Within r2SCAN, MgCuSn2P4 in I-4 is found to have a total DOS at the Fermi energy calculated with SOC of 0.45 per eV per atom.

Ag8Ca3 in C2/m, No. 12 was studied in r2SCAN, where its formation energy equals -0.2 eV/atom.

Al8La7O24Y in Pm-3m, No. 221 was studied in r2SCAN, where its volume per atom equals 11 Å3/atom.

CuTaZr in P4/nmm, No. 129 was studied in r2SCAN, where its main component Vzz of the EFG tensor at Zr equals 0.65 ×10²¹ V/m², its η of the EFG at Zr equals 0.00, its magnitude of e²qQ/h at the Zr site equals 2.75 MHz, its Zr NQR frequency ν_NQR (highest line) equals 0.825 MHz, its main component Vzz of the EFG tensor at Ta equals 17.3 ×10²¹ V/m² and its η of the EFG at Ta equals 0.00.

Within r2SCAN+U+rVV10, Br8Co2PbRb in R-3, No. 148 is found to have a 4p-projected electron count per Rb site in the occupied bands of 6.0, a rubidium 4p band centre (filled states only, Fermi level at zero) of -9.63 eV, a 6s-projected electron count per Pb site in the occupied bands of 1.8, a lead 6s band centre (filled states only, Fermi level at zero) of -6.84 eV, a 6p-projected electron count per Pb site in the occupied bands of 1.5 and a 3d-projected electron count per Co site in the occupied bands of 7.3.

Within r2SCAN, C3NbTi2 in Pnma, No. 62 is found to have a R at λ = 450 nm of 46 %, a R at λ = 550 nm of 42 %, a R at λ = 633 nm of 38 % and a R at λ = 650 nm of 37 %.

Within r2SCAN, CrN6Na3Np2 in C2/m, No. 12 is found to have a net magnetization of 0.4 μB per atom.

AmO4Sr in Pbcm, No. 57 was studied in r2SCAN, where its net magnetization equals 0.5 μB per atom.

Within r2SCAN+U+rVV10, Br3LiMn in P21/m, No. 11 is found to have an electron effective mass parallel to the layers of 1.8 m_e, a DOS effective mass md* of the conduction band of 4.6 m_e, an effective conduction band density of states (300 K) of 2.5e+20 cm⁻³, a CB1–CB2 separation within the CBM spin channel of 0.01 eV, an effective hole mass of 2.4 m_e and an in-plane mh* of 3.2 m_e.

Ca2Cu4As3P in P-4m2 was studied in r2SCAN, where its reflection dip wavelength λ_dip equals 600 nm and its reflectivity at the dip equals 30 %.

Cu2F8Zr in I222, No. 23 was studied in r2SCAN+U, where its computed smallest valence-to-conduction band separation at the same k-point equals 3.55 eV.

Within r2SCAN, CuDyGe in P63mc, No. 186 is found to have a real part of the dielectric function at 633 nm of -1.8 and an ε2 at 633 nm of 33.

In the lab, Bi2Pd (I4/mmm) shows a density of 11.87 g/cm³ (β, X-ray density). tetragonal Bi2Pd was studied in r2SCAN+rVV10, where its shear modulus G equals 16.6 GPa, its elastic modulus (E) equals 45.7 GPa, its lateral contraction ratio ν equals 0.38, its mass density equals 11.8 g/cm³, its K equals 59.6 GPa and its universal anisotropy factor AU equals 0.28.

Within r2SCAN+rVV10, Cs2HgPuCl6 in Pmmn is found to have a main component Vzz of the EFG tensor at Cs of 4.21 ×10²¹ V/m², a η of the EFG at Cs of 0.51, a magnitude of e²qQ/h at the Cs site of 0.349 MHz and a Cs NQR frequency ν_NQR (highest line) of 0.073 MHz.

Within r2SCAN+rVV10 shifted to the HSE06 gap, Te2Br in Cm is found to have a refractive index at 50° from [001] at a wavelength of 589 nm of 3.38, an index of refraction for b-polarized light (589 nm) of 4.80 and a refractive index at 589 nm for light polarized at 15° to a of 5.06.

Within r2SCAN, AsCaPSrZn in Cmc21, No. 36 is found to have a magnitude of e²qQ/h at the Ca site of 1.49 MHz, a Ca NQR frequency ν_NQR (highest line) of 0.315 MHz, a main component Vzz of the EFG tensor at Zn of 2.54 ×10²¹ V/m², a η of the EFG at Zn of 0.59, a magnitude of e²qQ/h at the Zn site of 7.48 MHz and a Zn NQR frequency ν_NQR (highest line) of 2.12 MHz.

In3IrMg3Pd2 in P-62m, No. 189 was studied in r2SCAN, where its worst-axis ρ0λ equals 16.2 ×10⁻¹⁶ Ω m².

Within r2SCAN+rVV10, NbSe2 in P63mc, No. 186 is found to have a N(EF) of 0.34 per eV per atom.

Within r2SCAN+rVV10, As2SSn6Te3 in C2/m, No. 12 is found to have an arsenic 4p band centre (filled states only, Fermi level at zero) of -3.18 eV, a 5s-projected electron count per Te site in the occupied bands of 1.8, a tellurium 5s band centre (filled states only, Fermi level at zero) of -11.46 eV, a 5p-projected electron count per Te site in the occupied bands of 4.3, a tellurium 5p band centre (filled states only, Fermi level at zero) of -3.03 eV and a 3p-projected electron count per S site in the occupied bands of 4.6.

NaO7V3 in C2, No. 5 was studied in r2SCAN+U, where its width of the fully spin-polarized energy window below the VBM equals 2.08 eV and its width of the fully spin-polarized energy window above the CBM equals 0.53 eV.

CrLaSb3 in Pbcm, No. 57 was studied in r2SCAN+rVV10, where its 5d-projected electron count per La site in the occupied bands equals 2.2, its lanthanum 5d band centre (filled states only, Fermi level at zero) equals -2.79 eV, its 4f-projected electron count per La site in the occupied bands equals 0.2, its lanthanum 4f band centre (filled states only, Fermi level at zero) equals -1.68 eV, its 3d-projected electron count per Cr site in the occupied bands equals 5.0 and its chromium 3d band centre (filled states only, Fermi level at zero) equals -2.14 eV.

CoO4Pt in P21/c, No. 14 was studied in r2SCAN+U, where its net magnetization equals 0.2 μB per atom.

Within r2SCAN shifted to the HSE06 gap, CaO4Sc2 in Cmcm, No. 63 is found to have an index of refraction for a-polarized light (589 nm) of 2.03, an index of refraction for b-polarized light (589 nm) of 2.01 and a real part of the refractive index for E ∥ c at 589 nm of 1.99.

Rb4CeU3Te8 in R-3m was studied in r2SCAN+rVV10, where its magnetization equals 0.19 T.